Q: What does r2SCAN+rVV10 give for monoclinic Br6 Gd1 Ir1 (#5)?
A: The Curie-Weiss temperature θ_CW is -0.33 K.

Task: estimate the r²SCAN result for Sn-119 Moessbauer spectrometry of monoclinic Cr5 S8 Sn1 (#8).
Answer: δ(Sn) relative to CaSnO3 or SnO2 3.59 mm/s, Sn quadrupole splitting 2.03 mm/s, tin electric field gradient (V_zz) -22.7 ×10²¹ V/m² and (V_xx − V_yy)/V_zz at the Sn site 0.71

Q: What does r²SCAN give for MnIr4Al3 (Pmmm)?
A: The logarithmic volume derivative of the magnetic moment is 0.49 and the bulk modulus −V(∂P/∂V) is 240 GPa.

Task: estimate the r2SCAN+rVV10 result for rhombohedral Np3 Pu1 Rb4 S8 (#166).
Answer: Rb 4p orbital occupancy per atom 6.0, barycentre of the filled part of the Rb 4p band referenced to the valence band edge E_v -11.80 eV, Np 6d orbital occupancy per atom 1.9, Np 5f orbital occupancy per atom 4.2, barycentre of the filled part of the Np 5f band referenced to the valence band edge E_v -0.52 eV and Pu 6d orbital occupancy per atom 2.0

Task: estimate the r2SCAN+rVV10 result for monoclinic Np3 Rb3 Se8 Sn1 (#10).
Answer: Fermi-level density of states g(E_F) in the presence of SOC 0.28 per eV per atom

Task: estimate the r²SCAN result for rhombohedral Ir3 Sc2 Si1 (#166).
Answer: formation enthalpy -1.0 eV atom⁻¹

Q: What does r²SCAN give for tetragonal Cu1 O4 Ra2 Sc1 (#123)?
A: The in-plane electron effective mass m*_ab is 2.5 m₀ and the electron effective mass along the c axis is 1.4 m₀.

Q: What does r²SCAN give for orthorhombic Er1 Pt1 Si1 (#62)?
A: The interband ε_2 at 3 eV is 12 and the interband ε_2 at 5 eV is 8.8.

Q: What does r²SCAN give for ScHf6N8 (Fm-3m)?
A: The interband ε_2 at 3 eV is 1.1 and the interband ε_2 at 5 eV is 4.8.

Task: estimate the r²SCAN result for WCoIr2 (Amm2).
Answer: Fermi-level density of states g(E_F) in the presence of SOC 0.50 per eV per atom and cohesive energy E_c including the spin-orbit interaction 6.49 eV atom⁻¹

Task: estimate the r²SCAN result for LaZrS3 (Cmcm).
Answer: elastic constant C11 164 GPa, elastic constant C12 60.5 GPa, elastic constant C13 55.3 GPa, elastic constant C22 116 GPa, elastic constant C23 73.2 GPa and elastic constant C33 175 GPa

Q: What does r2SCAN+rVV10 give for orthorhombic Ca4 N1 Sb1 Te1 (#63)?
A: The bulk modulus B is 52 GPa.